DFT results

Task: estimate the r2SCAN with spin-orbit coupling, by independent particles and with the shift to HSE06's gap, where absorption reaches 1 per μm result for GaSe [P-6m2] (gap: HSE06, wavelength: 589, thickness: 500).
Answer: photon energy at α = 1 × 10⁴ cm⁻¹ including spin-orbit coupling (SOC) 2.09 eV

Task: estimate the r2SCAN with spin-orbit coupling, by independent particles and with the shift to HSE06's gap, where absorption reaches 1 per μm result for AlO6ScTe [No. 102] (gap: HSE06, wavelength: 589, thickness: 500) (remark: 0.68 eV above the gap).
Answer: photon energy at α = 1 × 10⁴ cm⁻¹ including spin-orbit coupling (SOC) 4.97 eV

Q: What does r2SCAN with spin-orbit coupling, by independent particles and with the shift to HSE06's gap, where absorption reaches 1 per μm give for LiMg11HgAu5Al6O24 [P-1] (gap: HSE06, wavelength: 589, thickness: 500) (remark: by direct transitions alone, 0.26 eV above the indirect gap)?
A: The photon energy at α = 1 × 10⁴ cm⁻¹ including spin-orbit coupling (SOC) is 2.26 eV.

Q: What does r2SCAN with spin-orbit coupling, by independent particles and with the shift to HSE06's gap, where absorption reaches 1 per μm give for the lanthanum bismuth technetium oxide LaBiTc2O10 [No. 1] (gap: HSE06, wavelength: 589, thickness: 500)?
A: The photon energy at α = 1 × 10⁴ cm⁻¹ including spin-orbit coupling (SOC) is 3.24 eV.